Crystal, Space group, System, Functional, Remark, Substitution energy [eV]
MgZnS2, Pna21, "O substituting for S (site 2 of 2), 1 in 16", SevenNet-0 (machine-learned potential), -, -1.05
Nb₃Te₄, P6₃/m, "Ca at the Nb position, 1 in 12", DFT-r2SCAN, -, -1.03
ZrNb2VN4, Pmm2, "W substituting for Nb (site 1 of 2), 1 in 8", DFT-HSE06, doubtful: it includes the strain energy of another functional's geometry, 1.76
TaW₂SnS₈, -, "Cl at the S position (next to 3 W) in a sheet, 1 in 32", DFT-PBEsol, -, 0.19
Mg₂PdGa₈, Cmmm, "Cd at the Ga position (site 1 of 3), 1 in 24", DFT-PBEsol, -, 0.14
Pt₂Te, C2/m, "Pb at the Pt position (8-fold site), 1 in 24", DFT-HSE06, doubtful, 0.85
Sr3Fe3Si2SbO14, P321, "Zn substituting for Fe, 1 in 6", DFT-HSE06, not the ground state, 2.85
Sn₃Ge₂Si₂, P1, "As at the Si position (next to 3 Ge and 1 Si), 1 in 8", DFT-PBEsol, doubtful, 0.23
α-cristobalite GeO2, P41212, "P substituting for O, 1 in 16", AM05, doubtful: it includes the strain energy of another functional's geometry, 4.29
P₂Se, P2₁/m, "Sb at the Se position, 1 in 8", r2SCAN+rVV10, -, 0.84
CdHgS₂, Pmc2₁, "As at the S position (site 2 of 2), 1 in 16", DFT-HSE06, doubtful: it includes the strain energy of another functional's geometry, 2.29
4M-YSeF, -, "Sb at the Se position (site 4 of 4), 1 in 16", DFT (LDA), doubtful: it includes the strain energy of another functional's geometry, 3.60
Cu₃SbSe₄, P4̄3m, "I at the Se position, 1 in 16", DFT-PBEsol, -, 0.16
Mg₅ZnO₆, R32, "N at the O position (site 1 of 3), 1 in 24", DFT-HSE06, doubtful: it includes the strain energy of another functional's geometry, 6.04
Ti₃AlC, Pm3̄m, "Bi at the Al position, 1 in 8", DFT (LDA), doubtful: it includes the strain energy of another functional's geometry, 0.75
RaAgSF, P4/nmm, "Cd substituting for Ag, 1 in 8", PET-MAD-S 1.6 (machine-learned potential), -, 0.86